{"compound": "tetragonal hafnium zirconium niobium oxide HfZr2NbO8", "space_group": "P-4m2, tetragonal", "system": "-2% biaxial strain in the (110) plane", "method": "MACE-MPA-0 (machine-learned potential)", "volume [Å³ per atom]": 11}
{"compound": "tetragonal magnesium zinc oxide Mg2ZnO3", "space_group": "I4/mmm, tetragonal", "system": "-1.6% biaxial strain in the (001) plane", "method": "optB88-vdW", "volume [Å³ per atom]": 10}
{"compound": "monoclinic magnesium cobalt oxide MgCoO2", "space_group": "P2_1/m, monoclinic", "method": "PBE+U", "net moment [μB per atom]": 0.0}
{"compound": "tetragonal bismuth vanadate", "space_group": "P-4m2, tetragonal", "system": "at 20 GPa", "method": "DFT (r2SCAN)", "density of states at the Fermi level [states/eV per atom]": 0.815}
{"compound": "ilmenite cadmium metastannate", "method": "DFT (LDA)", "remark": "doubtful: it includes the strain energy of another functional's geometry", "energy of formation [eV per atom]": -1.6}
{"compound": "monoclinic SiGe", "space_group": "C2/m, monoclinic", "method": "PET-OMat-S (machine-learned potential)", "bulk modulus [GPa]": 72}
{"compound": "GeSiO3", "space_group": "Amm2", "method": "SevenNet-0 (machine-learned potential)", "volume [Å³ per atom]": 12}
{"compound": "HfSiO4", "space_group": "Ima2", "system": "+1% uniaxial strain along [100]", "method": "DFT (r2SCAN)", "calculated smallest direct gap [eV]": 5.147}
{"compound": "monoclinic iridium nickel silicide IrNi7Si8", "space_group": "Cm, monoclinic", "system": "+2% biaxial strain in the (001) plane", "method": "DFT (PBEsol)", "volume [Å³ per atom]": 12}
{"compound": "Al2B3As5", "space_group": "R3m", "method": "PET-OMat-S (machine-learned potential)", "lowest optical phonon at the zone centre (negative if imaginary) [cm⁻¹]": 53.57}
{"compound": "SnGe2O6", "space_group": "C2/c", "system": "-0.5% biaxial strain in the (001) plane", "method": "HSE06@PBE", "calculated smallest direct gap [eV]": 4.217}
{"compound": "cubic tungsten trioxide", "space_group": "Pm-3m, cubic", "method": "DFT (PBE)", "shear modulus (Hill average) [GPa]": 126.5, "Young's modulus (Hill average) [GPa]": 323.6, "Poisson's ratio (Hill average)": 0.279, "longitudinal speed of sound in a polycrystal [km/s]": 7.752, "transverse speed of sound in a polycrystal [km/s]": 4.291}